amorphous Ga-Zn-O with Ga:Zn = 1:5, Ga atom (bonded to 4 O at 1.83 to 1.88 Å), pristine, quenched model 5; LAK on r²SCAN geometries (remark: such values missed their lab check; a learned potential made the glass; the sign means little, as η is near 1); ⁷¹Ga quadrupole coupling C_Q (eQV_zz/h) -8.1 MHz
gaseous SiMe2(OSiMe3)2, name: octamethyltrisiloxane; binary-encounter-Bethe (BEB) theory on G0W0 levels//ωB97X-D3(BJ) (remark: not checked against measurements); electron-impact TICS at 12 eV 0.795 Å²; electron-impact TICS at 15 eV 4.24 Å²; electron-impact TICS at 20 eV 13.4 Å²; electron-impact TICS at 30 eV 26.3 Å²; electron-impact TICS at 50 eV 36.4 Å²; electron-impact TICS at 70 eV 38.4 Å²
ordered Ga0.25Al0.75P (#215), interstitial Pt, alloy with ordered site occupancies; G0W0 from r²SCAN + r²SCAN relaxation energies (remark: a lower state may be missing; spin-orbit coupling matters here, and is left out; less sure for a partly filled d or f shell; not converged with the cell's size; not checked against measurements); (+1/0) level relative to the valence band maximum 0.57 eV
NH3-assisted hydrolysis of the Si–N bond in the silicon nitride cluster model Si(NH2)2(OH)-NH2 in aqueous solution, 3 extra explicit H2O, [etchant] = 1 M, direct route, no adduct; ωB97M-V/C-PCM//B3LYP-D4 (remark: this method missed its lab check); Gibbs free energy of the reactant complex relative to the separated reactants at 25 °C 26.8 kJ/mol; Gibbs energy at 25 °C of the activated complex (forming Si···O, breaking Si···N, transfer of H) minus that of the isolated reactants 72.2 kJ/mol; G(product complex) − G(separated reactants) at 25 °C -28.1 kJ/mol
amorphous InGaZnO4 with 6.9 OH per nm², band of the bend of OH bonded to Ga and In (mixed with the bend of OH bonded to two Zn; the lower in wavenumber of 2 such; one mode per cell) at the reacting site before the step O-H* + HfCl4 → O-HfCl3* + HCl, 1.2 nm² cell; PBEsol (remark: not checked against measurements; one small patch, and a learned potential made the glass; rough, from few k-points); IR intensity per cell summed over both in-plane directions 84 km/mol
amorphous In-Ga-O with In:Ga = 1:1, O atom (bonded to 2 In and 1 Ga; 2.65 Å from the defect) at an O vacancy holding one H (charge +1; as H on metal; the missing O was bonded to 2 In and 2 Ga; nearest metals Ga at 1.6 Å, In at 2.2 Å, In at 2.3 Å, Ga at 2.6 Å and Ga at 3.6 Å); HSE06 on r²SCAN geometries (remark: such values missed their lab check; a learned potential made the glass); ¹⁷O quadrupole coupling constant (C_Q) 4.05 MHz
Cd-doped Ge (Fd-3m, 6.8×10²⁰ cm⁻³, 1.56 at.% substitutional Cd), periodically doped with neutral impurities, r2SCAN cell parameters from before doping, excluding SOC, CB edge read at the L point; LAK on r²SCAN geometries (remark: not checked against measurements); Ec(Γ) − E_CBM in the undoped host 0.032 eV; change with doping in the energy of the zone-centre valley relative to the conduction band edge -0.007 eV; CBM-referenced energy of the pristine host's conduction valley at 0.81 of the Γ→X path 0.301 eV; doped-minus-undoped energy of the conduction valley at fraction 0.81 along Γ–X, each referenced to its own band edge 0.003 eV
amorphous 1:1:2 indium-gallium-zinc oxide, Zn atom (bonded to 4 O; 3.48 Å from the defect) at interstitial H (charge -1; as a hydroxyl; nearest metals Zn at 2.4 Å, Zn at 2.4 Å, Zn at 2.5 Å, Zn at 2.8 Å and In at 2.9 Å); HSE06 on r²SCAN geometries (remark: such values missed their lab check; a learned potential made the glass; it may ionize in a larger cell; metals trap two of the electrons, and in HSE06 such forms are almost never as stable as charge +1; includes a lasting rearrangement of the glass); ⁶⁷Zn quadrupole coupling constant (C_Q) -10.3 MHz
Ru(CO)4 adsorbate on RuSi(110) in the CsCl structure, terminated by both Ru and Si, carrying 4.1 preadsorbed I per nm², slab area 0.97 × 10⁻¹⁴ cm² per cell; RPBE//rev-vdW-DF2 (remark: the same calculation in rev-vdW-DF2 missed its lab check on clean surfaces); adsorption energy (negative values indicate binding) -0.08 eV
S on the Co site at the CSL interface between Si-terminated CoSi2(111) and Ta-terminated TaN(0001) in the WC structure, solute occupying an Co site 1.8 Å from the interface plane, one per 0.86 nm², surface cells matched 7:12, rotated by 10.9°, TaN strained -2.2% and -2.2%; r2SCAN (remark: not checked against measurements; an idealized interface, with no sites tried inside the TaN); E_seg vs. substitutional solute in bulk CoSi2 (E_seg < 0: segregation favored) 0.62 eV
(100)-oriented HfF4 surface, ligand transfer F* + Ti(NMe2)4 → NMe2* + TiF(NMe2)3, which hands NMe2 to a top Hf atom (originally bonded to 6 F), periodic surface cell, 1.52 nm² in area; ωB97M-V//r²SCAN+rVV10 (remark: not checked against measurements); energy of the most stable bound configuration located relative to reactants at infinite separation -2.61 eV; reaction energy from the most strongly bound state found to the separated products 2.05 eV
HfZrO4 (Pc), La on Zr's site next to La on Zr's site, polar orthorhombic phase, Hf and Zr in alternate (001) planes, charge -1, spin 1/2, about C1 symmetry, nucleus: Hf with 7 O at 2.00 to 2.36 Å, 2.08 Å from the atom with the most spin; r²SCAN on HSE06 geometries (remark: this charge is never the stable one); net unpaired spin inside the atomic Voronoi polyhedron -0.010 electrons